First-principles data

Calculations on Ga2AlB3N6 (P3m1) with DFT (PBE) yield an electron effective mass m* of 0.61 m_e.

Calculations on perovskite barium zirconium sulfide (No. 62) (+3% biaxial strain in the (100) plane) with DFT (PBEsol) (remark: doubtful) yield a direction-averaged optical dielectric constant of 8.157 and a direction-averaged n(0) of 2.856.